Computed values

According to PBEsol, a (0001)-oriented surface of D019 WIr3 (11.0 Å thick film) has a density of states within about 0.2 eV of the Fermi level of 0.665 states/eV per atom.
According to PBEsol, CoCuAl [F-43m] has a density of states within about 0.2 eV of the Fermi level of 0.878 states/eV per atom, a mean Fermi velocity of 2.863 10⁵ m/s, a largest spin moment on one atom of 0.000 μB, a shear modulus (Hill average) of 10.64 GPa, a Young's modulus (Hill average) of 31.10 GPa and an elastic constant C11 of 146.1 GPa.
According to PBE, a (11-20)-oriented surface of MgBC [P-6m2] (7.1 Å thick film) has a density of states within about 0.2 eV of the Fermi level of 0.201 states/eV per atom.
At the LDA level, the (100) surface of RhCuAl4 [I422] (11.9 Å film) shows a density of states within about 0.2 eV of the Fermi level of 0.448 states/eV per atom.
At the LDA level, cadmium tin diarsenide [R-3m] shows a density of states within about 0.2 eV of the Fermi level of 0.533 states/eV per atom and a mean Fermi velocity of 8.022 10⁵ m/s.
According to PBEsol, the (001) surface of CuAl4 [Immm] (14.0 Å film) has a density of states within about 0.2 eV of the Fermi level of 0.428 states/eV per atom.
At the PBEsol level, Mg2Sn2As3 [R3m] shows a density of states within about 0.2 eV of the Fermi level of 0.314 states/eV per atom.
At the AM05 level, rutile tungsten(IV) oxide shows a density of states within about 0.2 eV of the Fermi level of 0.288 states/eV per atom.
At the PBEsol level, Mg3NiC4 [Immm] shows a density of states within about 0.2 eV of the Fermi level of 0.334 states/eV per atom.
At the r2SCAN level, the (010) surface of NbW2Mo2 [Cm] (9.0 Å film) shows a density of states within about 0.2 eV of the Fermi level of 0.743 states/eV per atom.
According to r2SCAN, a (111)-oriented surface of L12 Ni3Fe (8.1 Å thick film) has a density of states within about 0.2 eV of the Fermi level of 0.541 states/eV per atom and a largest spin moment on one atom of 3.188 μB.
According to r2SCAN, a (11-20)-oriented surface of palladium monoselenide [P6_3/mmc] (5.7 Å thick film) has a density of states within about 0.2 eV of the Fermi level of 0.503 states/eV per atom.
According to PBE+D3(BJ), a (101)-oriented surface of copper(II) oxide [P4_2/mmc] (5.0 Å thick film) has a density of states within about 0.2 eV of the Fermi level of 0.651 states/eV per atom.
According to rev-vdW-DF2, a sheet of Hf2SSe2Te [Pm] (2 layers) has a density of states within about 0.2 eV of the Fermi level of 0.126 states/eV per atom.
At the PBEsol level, LiAgTa2Te6 [C2/m] (remark: doubtful) shows a density of states within about 0.2 eV of the Fermi level of 0.162 states/eV per atom.
According to PBE+D3(BJ), a 2D sheet of Janus PtSSe [P3m1] (4-layer-thick film) (remark: doubtful) has a density of states within about 0.2 eV of the Fermi level of 0.160 states/eV per atom.
According to PBE, InAgTe2 [P-42_1m] has a density of states within about 0.2 eV of the Fermi level of 0.274 states/eV per atom.
At the r2SCAN+rVV10 level, a (100)-oriented surface of FeB-type hafnium monosilicide (6.8 Å thick film) shows a density of states within about 0.2 eV of the Fermi level of 0.415 states/eV per atom.
According to PBEsol, a (100)-oriented surface of Co2GeSi [C2/m] (5.8 Å thick film) has a density of states within about 0.2 eV of the Fermi level of 0.785 states/eV per atom.
At the PBE level, a (110)-oriented surface of Ti2MoAl [Fm-3m] (4.4 Å thick film) shows a density of states within about 0.2 eV of the Fermi level of 1.581 states/eV per atom.
According to PBE, monoclinic cupric fluoride [P2_1/c] has a density of states within about 0.2 eV of the Fermi level of 0.831 states/eV per atom.
At the LDA level, PdNi [C2/m] shows a density of states within about 0.2 eV of the Fermi level of 1.605 states/eV per atom, a mean Fermi velocity of 2.304 10⁵ m/s, a spin polarisation near the Fermi level of -76.63 % and a largest spin moment on one atom of 0.776 μB.
At the r2SCAN level, a (100)-oriented surface of LiFeP [P4/nmm] (5.5 Å thick film) (remark: doubtful) shows a density of states within about 0.2 eV of the Fermi level of 0.710 states/eV per atom.
According to WC, a (100)-oriented surface of TiWNi4 [C2/m] (7.8 Å thick film) has a density of states within about 0.2 eV of the Fermi level of 1.139 states/eV per atom.